crystal	symmetry	theory	result
PbVSbO6	P312	DFT-r2SCAN	electron band mass 1.40 m_0
Co3 Fe1	P4/nmm, no. 129	DFT-r2SCAN	Im ε_inter at ħω = 3 eV 19; Im ε_inter at ħω = 5 eV 4.4